First-principles data

HSE06 + spin-orbit coupling run on Y3BiO6 (#36), CB electrons finished: Seebeck coefficient at 300 K (doping 1e+18 per cm³) = -496 μV/K, Seebeck coefficient at 300 K (doping 1e+19 per cm³) = -302 μV/K, Seebeck coefficient at 300 K (doping 1e+20 per cm³) = -129 μV/K, Seebeck coefficient at 300 K (doping 1e+21 per cm³) = -35 μV/K
HSE06 run on NdAgPb (#186), CB electrons finished: Seebeck coefficient at 300 K (doping 1e+18 per cm³) = -17 μV/K, Seebeck coefficient at 300 K (doping 1e+19 per cm³) = -17 μV/K, Seebeck coefficient at 300 K (doping 1e+20 per cm³) = -17 μV/K, Seebeck coefficient at 300 K (doping 1e+21 per cm³) = -17 μV/K
r2SCAN + spin-orbit coupling run on Sr3CaPtO6 (#167), hole carriers (remark: The holes are so heavy that they may hop rather than move in bands, which the calculation assumes) finished: Seebeck coefficient at 300 K (doping 1e+18 per cm³) = 744 μV/K, Seebeck coefficient at 300 K (doping 1e+19 per cm³) = 546 μV/K, Seebeck coefficient at 300 K (doping 1e+20 per cm³) = 348 μV/K, Seebeck coefficient at 300 K (doping 1e+21 per cm³) = 154 μV/K
HSE06 + spin-orbit coupling run on BaSi7N10 (Pc), holes finished: Seebeck coefficient at 300 K (doping 1e+18 per cm³) = 654 μV/K, Seebeck coefficient at 300 K (doping 1e+19 per cm³) = 457 μV/K, Seebeck coefficient at 300 K (doping 1e+20 per cm³) = 263 μV/K, Seebeck coefficient at 300 K (doping 1e+21 per cm³) = 93 μV/K